Calculated properties

Compound, Space group, Case, Method, Remark, Result
(NH₂ + H)/Si(100)-(2×1) with one pair on every dimer and all pairs oriented alike along the row, -, "band of the scissor of NH2 bonded to Si (3 modes per cell) at the reacting site after the step N-H* + MoO2Cl2 → N-MoO2Cl* + HCl, 1.2 nm² per periodic cell", r²SCAN+rVV10, the product may have lower forms, harmonic freq. (intensity-weighted avg.) 1563 cm⁻¹; harmonic frequency with H replaced by D 1161 cm⁻¹
zinc-blende InP, F-43m, "P on In's site next to Si on In's site, charge +1, Cs symmetry, local vibrational mode: the 3rd highest of 10 found about its light atoms", HSE06 at r²SCAN's lattice, "the defect has a further local mode, which wasn't calculated; further local modes may be missing", harmonic frequency calculated in the 64-atom host supercell with one k-point 402 cm⁻¹
4H-SiC, P63mc, "vanadium (V, which isn't a vacancy) on Si's site next to interstitial C, 4H polytype, charge -1, C3v symmetry, local vibrational mode: the only one, an asymmetric C-C-V stretch", r2SCAN, -, harmonic wavenumber 1562 cm⁻¹; harmonic vibrational wavenumber after ¹²C → ¹³C isotopic substitution of the defect's C 1519 cm⁻¹; ω_harm (¹²C → ¹³C at one C 1.38 Å from defect C) 1546 cm⁻¹
low-cristobalite SiO₂(101) (single-silanol coverage: 4.9 nm⁻²), -, "loss peak (mostly the O-H stretch of weakly hydrogen-bonded OH bonded to Si) in the infrared difference spectrum (after less before, reacting groups only, field normal to the surface, 20 cm-1 line width) of the step O-H* + MoOCl4 → O-MoOCl3* + HCl, 1.6 nm² per periodic cell", r²SCAN+rVV10, such values missed their lab check in r2SCAN+rVV10; the product may have lower forms, harmonic wavenumber 3697 cm⁻¹
β-Si₃N₄(0001) functionalized with NH₂ at 6.0/nm² and NH at 6.0/nm², -, "band of the N-C stretch of CH3 bonded to N (mixed with the C-C stretch of CH3 bonded to C; the 2nd highest in wavenumber of 3 such; one mode per cell) at the reacting site after the step N-H* + Hf(NEtMe)4 → N-Hf(NEtMe)3* + HNEtMe, 1.5 nm² per periodic cell", rev-vdW-DF2, such values missed their lab check in r2SCAN+rVV10; the product may have lower forms, harmonic wavenumber 1021 cm⁻¹
monoclinic HfO2, P21/c, "C on O's site next to Mg on Hf's site, charge +2, at a 3-fold site of O, C1 symmetry, local vibrational mode: the highest of 3, mainly a stretch of O-C", r2SCAN, "its lab check passed, but had no case like this", "harmonic wavenumber 1283 cm⁻¹; harmonic vibrational wavenumber after ¹²C → ¹³C isotopic substitution of the defect's C 1253 cm⁻¹; ω_harm (¹⁶O→¹⁸O, one O at 1.31 Å from defect C) 1260 cm⁻¹"
(OH + H)/Ge(100)-(2×1) with one pair on every dimer and all pairs oriented alike along the row, -, "band of the O-H stretch of OH bonded to Ge (the higher in wavenumber of 2 such; one mode per cell) at the reacting site after the step O-H* + HfCl4 → O-HfCl3* + HCl, 1.3 nm² per periodic cell", rev-vdW-DF2, the product may have lower forms, harmonic wavenumber 3639 cm⁻¹
H-covered In0.5Ga0.5P(001)-2×2, -, "band of the antisymmetric P-H stretch of PH2 bonded to P (one mode per cell) at the reacting site after the step PH3(g) + H* → PH2* + H2(g) (at a surface P atom; with one H on each dimer), 1.3 nm² per periodic cell", r²SCAN+rVV10, the product may have lower forms, harmonic wavenumber 2377 cm⁻¹; anharmonic wavenumber ν̃_anh (Morse approximation) 2286 cm⁻¹; harmonic frequency with H replaced by D 1710 cm⁻¹